Simulation summary

Crystal & Symmetry & Case & Theory & Remark & Result \\
\hline
tungsten & No. 229 & Sb solute substituting for W at the 71° mixed dislocation with Burgers vector 1/2⟨111⟩, slip vector 1/2⟨111⟩ on (110), line sense along ⟨111⟩, one defect per 8.2 Å of dislocation length & RPBE on PBEsol geometries & the same calculation in r2SCAN missed its lab check & binding energy to the dislocation (positive if they attract) 1.49 eV \\
gallium nitride & No. 186 & substitutional O on the N site at a pure-edge threading dislocation (b = a), Burgers vector 1/3⟨11-20⟩, line along [0001], glide plane (1-100), core structure: 5/7 ring, one defect per 10.4 Å of line & HSE06 on r2SCAN geometries & the same calculation in r2SCAN missed its lab check in Si & binding energy to the dislocation (positive if they attract, Fermi level 51% of the way up the gap, charge 0 at the core and +1 in the bulk) 0.98 eV; binding energy to the dislocation (positive if they attract, charge +1) 0.89 eV \\
gallium arsenide & No. 216 & Zn_Ga substitutional defect at a 90° Shockley partial with As core, Burgers vector 1/6⟨112⟩, line along ⟨110⟩, glide plane (111), core structure: glide set, with the double-period reconstruction, one defect per 16.0 Å of line & HSE06 on r2SCAN geometries & the same calculation in r2SCAN missed its lab check in Si; includes the potential of a charged line, which depends on the cell & binding energy to the dislocation (positive if they attract, Fermi level 0.25 eV above the valence band) 0.59 eV; binding energy to the dislocation (positive if they attract, Fermi level 1.11 eV above the valence band) 0.59 eV \\
Si & Fd-3m & C on Si's site at the 90° Shockley partial, Burgers vector 1/6⟨112⟩, line along ⟨110⟩, glide plane (111), core structure: glide set, with the single-period reconstruction, one defect per 15.4 Å of line & r2SCAN meta-GGA & this method missed its lab check & binding energy to the dislocation (positive if they attract, charge 0) 0.94 eV \\
silicon carbide & No. 186 & P_Si at the C-core 30° Shockley partial in the basal plane, 4H polytype, Burgers vector 1/3⟨1-100⟩, line along ⟨11-20⟩, glide plane (0001), core structure: glide set, with its core atoms paired along the line, one defect per 12.3 Å of line & HSE06 on r2SCAN geometries & the same calculation in r2SCAN missed its lab check in Si & binding energy to the dislocation (positive if they attract, Fermi level 0.46 eV above the valence band) 0.32 eV; binding energy to the dislocation (positive if they attract, Fermi level 2.39 eV above the valence band) 1.40 eV \\
molybdenum & No. 229 & Pt solute substituting for Mo at the 71° mixed dislocation with Burgers vector 1/2⟨111⟩, slip vector 1/2⟨111⟩ on (110), line sense along ⟨111⟩, one defect per 8.1 Å of dislocation length & RPBE on PBEsol geometries & the same calculation in r2SCAN missed its lab check in other metals & binding energy to the dislocation (positive if they attract) 0.86 eV \\
Ge & Fd-3m & Sn on Ge's site at the 30° Shockley partial, Burgers vector 1/6⟨112⟩, line along ⟨110⟩, glide plane (111), core structure: glide set, with its core atoms paired along the line, one defect per 16.1 Å of line & dielectric-dependent r2SCAN hybrid on r2SCAN geometries & the same calculation in r2SCAN missed its lab check in Si; an electronic state is unsure & binding energy to the dislocation (positive if they attract, charge 0) 0.25 eV \\
Ru & P63/mmc & interstitial H at the prismatic ⟨a⟩ edge dislocation, Burgers vector 1/3⟨11-20⟩, line along [0001], glide plane (1-100), one defect per 8.5 Å of line & r2SCAN on PBEsol geometries & this method missed its lab check in other metals & binding energy to the dislocation (positive if they attract) 0.41 eV \\